We ran DFT-HSE06 on cubic inverse perovskite Ba₃SbN and found that its computed smallest direct band-gap energy E_g,dir is 0.49 eV, its computed E_g (with SOC) is 0.46 eV and its computed smallest direct gap including spin–orbit coupling (SOC) is 0.46 eV.

We ran DFT-r2SCAN on Pd₁₄InTe (No. 123) and found that its interband contribution to ε_2 at 0.5 eV is 132, its interband contribution to ε_2 at 0.75 eV is 68, its interband contribution to ε_2 at 1 eV is 43, its interband contribution to ε_2 at 1.25 eV is 37, its interband contribution to ε_2 at 1.5 eV is 28 and its interband contribution to ε_2 at 2 eV is 18.